PBEsol predicts that Nb2LuYO8 (P1) (remark: doubtful: it includes the strain energy of another functional's geometry) has a mixing energy relative to YNbO4 and LuNbO4 in the P21 structure of 0.768 meV atom⁻¹.